First-principles data

| Compound | Symmetry | Method | Result | experiment |
|---|---|---|---|---|
| orthorhombic Ta3Mo2Ru3B2 | Amm2 | r2SCAN meta-GGA | calculated density 12.92 g/cm3; signed distance to the hull of all other phases (positive above) 151 meV atom⁻¹; atomisation energy per atom 7.02 eV atom⁻¹; total DOS at the Fermi energy 0.66 per eV per atom | - |
| monoclinic HfV2S4 | C2/m | r2SCAN meta-GGA | calculated density 5.25 g/cm3; signed distance to the hull of all other phases (positive above) 59 meV atom⁻¹; atomisation energy per atom 5.40 eV atom⁻¹ | - |
| Zr2Fe3Si | P63/mmc | DFT (PBE) | calculated density 7.26 g/cm3; signed distance to the hull of all other phases (positive above) -14 meV atom⁻¹; atomisation energy per atom 5.83 eV atom⁻¹; total DOS at the Fermi energy 0.51 per eV per atom | - |
| hexagonal Ir3B2 | P63/mmc | r2SCAN meta-GGA | calculated density 17.03 g/cm3; atomisation energy per atom 6.93 eV atom⁻¹; total DOS at the Fermi energy 0.30 per eV per atom | - |
| monoclinic CuCr4VS8 | Cm | r2SCAN meta-GGA | calculated density 4.03 g/cm3; atomisation energy per atom 4.29 eV atom⁻¹ | - |
| VReCo2Si2 | Imm2 | r2SCAN meta-GGA | calculated density 9.93 g/cm3; signed distance to the hull of all other phases (positive above) 36 meV atom⁻¹; atomisation energy per atom 5.60 eV atom⁻¹; total DOS at the Fermi energy 0.53 per eV per atom | - |
| Li3LuP2 | P-3m1 | r2SCAN meta-GGA | calculated density 4.62 g/cm3; signed distance to the hull of all other phases (positive above) 7 meV atom⁻¹; atomisation energy per atom 3.76 eV atom⁻¹ | - |
| tetragonal Gd2Ru3Os2Ga9 | I4mm | r2SCAN meta-GGA | calculated density 10.63 g/cm3; signed distance to the hull of all other phases (positive above) 13 meV atom⁻¹; atomisation energy per atom 4.78 eV atom⁻¹; total DOS at the Fermi energy 0.15 per eV per atom | - |
| 2H-PbI2 | P-3m1 | r²SCAN+rVV10 | calculated density 6.03 g/cm3; signed distance to the hull of all other phases (positive above) -732 meV atom⁻¹; atomisation energy per atom 2.74 eV atom⁻¹ | density = 6.16 g/cm³ (hexagonal (brucite type)), cohesive energy = 2.02 eV per atom (heats of formation) |
| SnF2 | Fm-3m | DFT (PBE) | calculated density 5.07 g/cm3; signed distance to the hull of all other phases (positive above) 77 meV atom⁻¹; atomisation energy per atom 4.02 eV atom⁻¹ | SnF2 (C2/c): cohesive energy = 3.81 eV per atom (heats of formation); SnF2 (monoclinic, C2/c): density = 4.85 g/cm³ |
| K3LiIrO4 | C2/c | r2SCAN meta-GGA | calculated density 4.30 g/cm3; signed distance to the hull of all other phases (positive above) -40 meV atom⁻¹; atomisation energy per atom 4.03 eV atom⁻¹ | - |
| Rb2HgCl4 | I4/mmm | r²SCAN+rVV10 | calculated density 3.83 g/cm3; signed distance to the hull of all other phases (positive above) 28 meV atom⁻¹; atomisation energy per atom 2.78 eV atom⁻¹ | - |
| cubic KHgBr3 | P213 | r2SCAN meta-GGA | calculated density 3.85 g/cm3; signed distance to the hull of all other phases (positive above) 69 meV atom⁻¹; atomisation energy per atom 2.13 eV atom⁻¹ | - |
| GdIr2 | Fd-3m | r2SCAN meta-GGA | calculated density 16.62 g/cm3; signed distance to the hull of all other phases (positive above) -170 meV atom⁻¹; atomisation energy per atom 6.92 eV atom⁻¹; total DOS at the Fermi energy 0.45 per eV per atom | - |
| hexagonal Fe3Zn | P63/mmc | r2SCAN meta-GGA | calculated density 7.92 g/cm3; signed distance to the hull of all other phases (positive above) 59 meV atom⁻¹; atomisation energy per atom 3.82 eV atom⁻¹; total DOS at the Fermi energy 0.66 per eV per atom | - |
| trigonal La2Ru2Be3 | P-3m1 | r²SCAN+rVV10 | calculated density 6.26 g/cm3; atomisation energy per atom 4.76 eV atom⁻¹; total DOS at the Fermi energy 0.524 per eV per atom | - |